Calculated properties

Formula; Space group; Theory; Result
Fe2NiPd9 intermetallic; P4/mmm, No. 123; r²SCAN with spin–orbit coupling; "magnetocrystalline anisotropy constant -0.87 MJ/m³; E_MCA -0.31 meV per magnetic atom"
Ti4MnRu3 intermetallic; P4/mmm, No. 123; r²SCAN with spin–orbit coupling; "magnetocrystalline anisotropy constant -0.20 MJ/m³; E_MCA -0.15 meV per magnetic atom"
BaCoO2Cl; Cmcm, No. 63; r²SCAN with spin–orbit coupling; "magnetocrystalline anisotropy constant 0.049 MJ/m³; E_MCA 0.032 meV per magnetic atom"
MoOF; P3m1, No. 156; r²SCAN with spin–orbit coupling; "magnetocrystalline anisotropy constant 7.35 MJ/m³; E_MCA 1.7 meV per magnetic atom"
FeNiIr4Ga2 intermetallic; P4/mmm, No. 123; r²SCAN with spin–orbit coupling; "magnetocrystalline anisotropy constant 2.92 MJ/m³; E_MCA 0.98 meV per magnetic atom; anisotropy field 11 T; κ (magnetic hardness) 2.75; theoretical maximum energy product 96 kJ/m³"
Hf5CoRh4 intermetallic; P4/mmm, No. 123; r²SCAN with spin–orbit coupling; "magnetocrystalline anisotropy constant 0.031 MJ/m³; E_MCA 0.033 meV per magnetic atom"
scandium cobalt phosphide (Sc3Co4P4); Immm, No. 71; r²SCAN with spin–orbit coupling; "magnetocrystalline anisotropy constant 0.17 MJ/m³; E_MCA 0.039 meV per magnetic atom"
CrMn2Co intermetallic; P4/mmm, No. 123; r²SCAN with spin–orbit coupling; "magnetocrystalline anisotropy constant -0.96 MJ/m³; E_MCA -0.075 meV per magnetic atom"
NiCu intermetallic; P-6m2, No. 187; r²SCAN with spin–orbit coupling; "magnetocrystalline anisotropy constant -0.090 MJ/m³; E_MCA -0.012 meV per magnetic atom"
FeOF; Pmc21, No. 26; r²SCAN with spin–orbit coupling; "magnetocrystalline anisotropy constant 0.42 MJ/m³; E_MCA 0.086 meV per magnetic atom"
vanadium iridium silicide (VIrSi); Pnma, No. 62; r²SCAN with spin–orbit coupling; "magnetocrystalline anisotropy constant 0.87 MJ/m³; E_MCA 0.23 meV per magnetic atom"
CrNiPt6 intermetallic; P4/mmm, No. 123; r²SCAN with spin–orbit coupling; "magnetocrystalline anisotropy constant 0.99 MJ/m³; E_MCA 0.36 meV per magnetic atom"
Co2HfGa intermetallic; Fm-3m, No. 225; r²SCAN with spin–orbit coupling; "magnetocrystalline anisotropy constant -1.09 MJ/m³; E_MCA -0.19 meV per magnetic atom"
FeNi15Al4 intermetallic; P4/mmm, No. 123; r²SCAN with spin–orbit coupling; "magnetocrystalline anisotropy constant -0.081 MJ/m³; E_MCA -0.018 meV per magnetic atom"
strontium manganese arsenide (SrMn6As4); P-6m2, No. 187; r²SCAN with spin–orbit coupling; "magnetocrystalline anisotropy constant -0.11 MJ/m³; E_MCA -0.023 meV per magnetic atom"
MnCuAl2 intermetallic; P4/mmm, No. 123; r²SCAN with spin–orbit coupling; "magnetocrystalline anisotropy constant 0.065 MJ/m³; E_MCA 0.021 meV per magnetic atom"
scandium iron rhodium antimonide (ScFeRh2Sb2); Pmn21, No. 31; r²SCAN with spin–orbit coupling; "magnetocrystalline anisotropy constant 0.43 MJ/m³; E_MCA 0.31 meV per magnetic atom; anisotropy field 3.6 T; κ (magnetic hardness) 2.41; theoretical maximum energy product 19 kJ/m³"
RhPd2Pt8 intermetallic; C2/m, No. 12; r²SCAN with spin–orbit coupling; "magnetocrystalline anisotropy constant 1.75 MJ/m³; E_MCA 1.8 meV per magnetic atom; anisotropy field 13 T; κ (magnetic hardness) 4.51; theoretical maximum energy product 21 kJ/m³"
MnPt5Au2 intermetallic; I4/mmm, No. 139; r²SCAN with spin–orbit coupling; "magnetocrystalline anisotropy constant 3.25 MJ/m³; E_MCA 2.5 meV per magnetic atom; anisotropy field 16 T"
V6MnFe intermetallic; I4/mmm, No. 139; r²SCAN with spin–orbit coupling; "magnetocrystalline anisotropy constant -0.36 MJ/m³; E_MCA -0.038 meV per magnetic atom"
VCr14Fe intermetallic; Cmmm, No. 65; r²SCAN with spin–orbit coupling; "magnetocrystalline anisotropy constant 0.032 MJ/m³; E_MCA 0.0025 meV per magnetic atom"
Nb6MnRu; I4/mmm; r²SCAN with spin–orbit coupling; "magnetocrystalline anisotropy constant 0.029 MJ/m³; E_MCA 0.024 meV per magnetic atom"
zirconium iron boride (Zr3Fe7B2); R-3m, No. 166; r²SCAN with spin–orbit coupling; "magnetocrystalline anisotropy constant 0.22 MJ/m³; E_MCA 0.031 meV per magnetic atom"
ScCo2Al intermetallic; Fm-3m, No. 225; r²SCAN with spin–orbit coupling; "magnetocrystalline anisotropy constant -0.52 MJ/m³; E_MCA -0.086 meV per magnetic atom"
MnNi4Zn intermetallic; C2/m, No. 12; r²SCAN with spin–orbit coupling; "magnetocrystalline anisotropy constant 0.64 MJ/m³; E_MCA 0.090 meV per magnetic atom; anisotropy field 1.7 T; κ (magnetic hardness) 0.95; theoretical maximum energy product 174 kJ/m³"
zirconium manganese arsenide (ZrMn4As2); P42/mnm, No. 136; r²SCAN with spin–orbit coupling; "magnetocrystalline anisotropy constant -0.18 MJ/m³; E_MCA -0.030 meV per magnetic atom"
FrMnAlF6; Imma; r²SCAN with spin–orbit coupling; "magnetocrystalline anisotropy constant 0.016 MJ/m³; E_MCA 0.014 meV per magnetic atom"
chromium titanium sulfide (Cr2TiS4); C2/m, No. 12; r²SCAN with spin–orbit coupling; "magnetocrystalline anisotropy constant 0.017 MJ/m³; E_MCA 0.0044 meV per magnetic atom; anisotropy field 0.058 T; κ (magnetic hardness) 0.20; theoretical maximum energy product 32 kJ/m³"
LaCoZn2 intermetallic; Cmcm, No. 63; r²SCAN with spin–orbit coupling; "magnetocrystalline anisotropy constant 0.057 MJ/m³; E_MCA 0.026 meV per magnetic atom"
FeNi2Al4 intermetallic; R-3m, No. 166; r²SCAN with spin–orbit coupling; "magnetocrystalline anisotropy constant 0.021 MJ/m³; E_MCA 0.012 meV per magnetic atom"
Cr2O3; R-3c; r²SCAN with spin–orbit coupling; "magnetocrystalline anisotropy constant 0.025 MJ/m³; E_MCA 0.0038 meV per magnetic atom"
cobalt copper antimonide (CoCuSb2); P-3m1, No. 164; r²SCAN with spin–orbit coupling; "magnetocrystalline anisotropy constant -0.10 MJ/m³; E_MCA -0.046 meV per magnetic atom"